Computed values

Task: estimate the r2SCAN+rVV10 result for HoZrSb [I4/mmm] (remark: 4f moments left out; the magnetic order is undecided).
Answer: net magnetization 0.06 Bohr magnetons per atom

Task: estimate the HSE06 result for GaAl2P3 [Cc].
Answer: net magnetization 0.00 Bohr magnetons per atom

Q: What does rev-vdW-DF2 give for tin diselenide [P2_1/c]?
A: The net magnetization is 0.00 Bohr magnetons per atom.

Q: What does r2SCAN give for Sr2Ti3Nb4O18 [P2_1/c]?
A: The net magnetization is 0.00 Bohr magnetons per atom.